First-principles data

orthorhombic Fe2TiO5 (ferric titanate) in Cmcm was studied in r2SCAN+U, where its density equals 4.34 g/cm^3 and its E_compound − E_competing phases equals 28 meV/atom. Experiment gives Fe2TiO5 (Cmcm) a density of 4.4 g/cm³ (pseudobrookite).
Within r2SCAN+U, triclinic LiFeMo2O8 in P-1 is found to have a density of 3.97 g/cm^3 and an E_compound − E_competing phases of 0 meV/atom.
Within r2SCAN+U, Mn2SbO6 in P42/mnm is found to have a density of 5.76 g/cm^3 and a density of states at the Fermi energy of 0.101 per eV per atom.
Within r2SCAN, Re3C in P-3m1 is found to have a density of 19.20 g/cm^3, an E_compound − E_competing phases of 10 meV/atom, a cohesion energy of 7.61 eV per atom and a density of states at the Fermi energy of 0.38 per eV per atom.
Within r2SCAN, cubic NaBiF6 (sodium hexafluorobismuthate) in Fm-3m is found to have a density of 3.69 g/cm^3, an E_compound − E_competing phases of 12 meV/atom and a cohesion energy of 3.41 eV per atom.
EuPt2Al2 in P4/nmm was studied in r2SCAN, where its density equals 10.35 g/cm^3, its E_compound − E_competing phases equals 18 meV/atom and its density of states at the Fermi energy equals 0.65 per eV per atom.
Within r2SCAN, rhombohedral ThB2C in R-3m is found to have a density of 8.89 g/cm^3, a cohesion energy of 7.08 eV per atom and a density of states at the Fermi energy of 0.169 per eV per atom.
orthorhombic Zr2Ta3B14 in Amm2 was studied in r2SCAN, where its density equals 8.51 g/cm^3, its E_compound − E_competing phases equals 50 meV/atom, its cohesion energy equals 7.04 eV per atom and its density of states at the Fermi energy equals 0.18 per eV per atom.
Within r2SCAN, rhombohedral BaSrNF in R3m is found to have a density of 5.15 g/cm^3, an E_compound − E_competing phases of 5 meV/atom and a cohesion energy of 4.39 eV per atom.
trigonal La2Ni5H8 in P321 was studied in PBEsol, where its density equals 6.50 g/cm^3 and its density of states at the Fermi energy equals 0.30 per eV per atom.
tetragonal NpRh2Al2 in I4/mmm was studied in PBE, where its density equals 9.21 g/cm^3, its E_compound − E_competing phases equals 313 meV/atom, its cohesion energy equals 5.25 eV per atom and its density of states at the Fermi energy equals 1.57 per eV per atom.
Within r2SCAN+U+rVV10, tetragonal Cu2CoBr4 in I-42m is found to have a density of 4.92 g/cm^3 and an E_compound − E_competing phases of 34 meV/atom.
Within r2SCAN+U, CrReO4F2 in P1 is found to have a density of 5.69 g/cm^3.
Within r2SCAN, Sc2PbN in P63/mmc is found to have a density of 7.39 g/cm^3, an E_compound − E_competing phases of 15 meV/atom, a cohesion energy of 5.25 eV per atom and a density of states at the Fermi energy of 0.30 per eV per atom.
Within r2SCAN, rhombohedral CoIr4Al5 in R-3m is found to have a density of 12.16 g/cm^3, an E_compound − E_competing phases of -4 meV/atom, a cohesion energy of 6.07 eV per atom and a density of states at the Fermi energy of 0.29 per eV per atom.
Within r2SCAN, monoclinic LiLuO2 in C2/m is found to have a density of 7.52 g/cm^3, an E_compound − E_competing phases of 28 meV/atom and a cohesion energy of 6.05 eV per atom.
CaAgP in P-62m was studied in r2SCAN+rVV10, where its density equals 5.05 g/cm^3, its E_compound − E_competing phases equals -23 meV/atom, its cohesion energy equals 3.86 eV per atom and its density of states at the Fermi energy equals 0.00 per eV per atom.
orthorhombic tin(II) selenide in Pnma was studied in PBE, where its density equals 5.80 g/cm^3, its E_compound − E_competing phases equals -102 meV/atom and its cohesion energy equals 3.33 eV per atom. In the lab, it shows a density of 6.18 g/cm³ (orthorhombic distorted rock salt, 300 K) and a cohesive energy of 619 kJ/mol (heats of formation).
orthorhombic BiSbSe3 in Pnma was studied in r2SCAN+rVV10, where its density equals 6.73 g/cm^3, its E_compound − E_competing phases equals 5 meV/atom and its cohesion energy equals 3.05 eV per atom.
orthorhombic LuFe4Ge2 in Pnnm was studied in r2SCAN, where its density equals 8.82 g/cm^3, its E_compound − E_competing phases equals 28 meV/atom, its cohesion energy equals 4.67 eV per atom and its density of states at the Fermi energy equals 0.45 per eV per atom.
monoclinic NiCuAl3 in P21/m was studied in r2SCAN, where its density equals 4.82 g/cm^3, its cohesion energy equals 4.32 eV per atom and its density of states at the Fermi energy equals 0.193 per eV per atom.
monoclinic Rb(HF)F·H2O in P21 was studied in r2SCAN+rVV10, where its density equals 2.93 g/cm^3, its E_compound − E_competing phases equals 29 meV/atom and its cohesion energy equals 3.61 eV per atom.
orthorhombic Rb2PdS2 in Immm was studied in optB86b-vdW, where its density equals 4.38 g/cm^3 and its E_compound − E_competing phases equals -68 meV/atom.
orthorhombic TaO(AsO4) in Cmc21 was studied in r2SCAN, where its density equals 5.11 g/cm^3, its E_compound − E_competing phases equals -77 meV/atom and its cohesion energy equals 5.80 eV per atom.
Within r2SCAN, trigonal Ba3Er4O9 in P3 is found to have a density of 7.50 g/cm^3 and an E_compound − E_competing phases of 102 meV/atom.
tetragonal La3Ni2O6 (La326) in I4/mmm was studied in r2SCAN+U, where its density equals 6.87 g/cm^3, its E_compound − E_competing phases equals 121 meV/atom and its density of states at the Fermi energy equals 0.07 per eV per atom.
tetragonal KPt4Ga2 in I4/mcm was studied in r2SCAN, where its density equals 12.31 g/cm^3, its cohesion energy equals 4.57 eV per atom and its density of states at the Fermi energy equals 0.49 per eV per atom.
Within r2SCAN, monoclinic V4Os2BeSi in C2 is found to have a density of 10.31 g/cm^3, a cohesion energy of 5.88 eV per atom and a density of states at the Fermi energy of 0.54 per eV per atom.
Within r2SCAN+rVV10, Ra3IBr5 in Amm2 is found to have a density of 6.02 g/cm^3, an E_compound − E_competing phases of 6 meV/atom and a cohesion energy of 3.99 eV per atom.
orthorhombic HfCr6Be6 in Immm was studied in r2SCAN, where its density equals 6.00 g/cm^3, its E_compound − E_competing phases equals 174 meV/atom, its cohesion energy equals 3.86 eV per atom and its density of states at the Fermi energy equals 0.50 per eV per atom.
Within r2SCAN, LaCd3Bi3 in R3m is found to have a density of 7.75 g/cm^3, an E_compound − E_competing phases of 47 meV/atom, a cohesion energy of 2.34 eV per atom and a density of states at the Fermi energy of 0.03 per eV per atom.
Within r2SCAN+rVV10, OsOF3 in I4/m is found to have a density of 7.07 g/cm^3 and a cohesion energy of 4.47 eV per atom.